{"compound": "gaseous MoCl", "system": "name: molybdenum monochloride", "method": "B2GP-PLYP-D3(BJ)//ωB97X-D3(BJ)", "remark": "not checked against measurements", "vertical IE [eV]": 8.07, "adiabatic ionization energy [eV]": 8.03, "vertical electron affinity (VEA) [eV]": 0.89}
{"compound": "wurtzite AlN", "system": "(Si_{Al}–v_{N}) defect complex, charge 0, atom: Al with 3 N at 1.89 to 1.93 Å, 1.8 Å from the defect", "method": "HSE06 ΔSCF on r2SCAN geometries", "remark": "such values missed their lab check, which had only other elements", "Al 2p binding energy shift with respect to the pristine bulk [eV]": -0.31}
{"compound": "quartz (O2Si)", "space_group": "P3221", "system": "Ir_{Si}, net spin 2 μB at charge -1 and 1 μB at charge -2", "method": "r2SCAN + one-dimensional multiphonon theory with HSE06 coupling", "remark": "the repulsion is overstated; such values missed their lab check badly, and real capture can be far faster", "direct non-radiative multiphonon capture cross-section for electrons at 300 K, defect initially in charge state -1 [cm²]": 1.3e-20}
{"compound": "third intermediate in the aqueous cleavage of the Si-O bond of Si(NHSiH3)2(OH)-OSiH3 (a cluster model of silicon oxynitride) by H3PO4", "system": "3 further explicit waters, etchant at 1 mol/L, associative path; at this point: adduct", "method": "ωB97M-V/SMD//B3LYP-D4", "Si(central)–O(leaving) Wiberg index": 0.61, "net atomic charge of the silicon centre from intrinsic atomic orbitals [e]": 1.77, "intrinsic atomic orbital (IAO) charge of the departing oxygen [e]": -1.03}